DFT results

Calculations on a vacant O site with 2 fluorine atoms introduced, located close to where amorphous Al2O3 meets the (001) face of bixbyite In2O3 (0.1 Å into the amorphous Al2O3 from interface 1) with hybrid DFT (HSE06) (remark: one site in one model) yield a net spin moment (charge state 0) of 0.00 μB.